Computed values

LaMnGaO5 (space group Pbam) was studied in r²SCAN+U shifted to the HSE06 gap, where its n (E ∥ a, λ = 589 nm) equals 2.18, its nb(589 nm) equals 2.35 and its refractive index n in the crystallographic c direction at λ = 589 nm equals 2.27.

Within r²SCAN+U+rVV10 shifted to the HSE06 gap, KNaMnCl4 (space group P2_1/m, no. 11) is found to have a nb(589 nm) of 1.64, a n (λ = 589 nm, E at 7° to c) of 1.65 and a RI at 589 nm (almost normal to the bc plane) of 1.66.